crystal, case, functional, remark, excess stress per surface in the direction of the 5.06 Å cell edge (positive values tensile) [N/m], excess stress per surface transverse to the 5.06 Å cell edge (positive values tensile) [N/m], magnitude of the excess shear stress per face along the 5.06 Å cell edge [N/m]
"substrate-free ZrO₂ film with a thickness of 6 cation layers, cut parallel to the (001) plane of the polar Pca21 crystal", "polar axis c, with 1 × (3 O replaced by 2 N) on each face per 27 Å² cell, faces named by its polarization as cut", r2SCAN+rVV10, "not checked against measurements; the film left that phase as it relaxed, and what it became depends on the search", -3.98, -1.09, 3.90
"free-standing Hf₀.₅Zr₀.₅O₂ slab (parent phase: tetragonal P42/nmc, orientation: (112), cation layers: 8)", "Miller indices referred to a 3.6 × 3.6 × 5.2 Å cell, alternating Hf and Zr planes, 1×2 supercell, clean surfaces", r2SCAN+rVV10, "not checked against measurements; the film left that phase as it relaxed, and what it became depends on the search", -2.81, -0.31, 0.01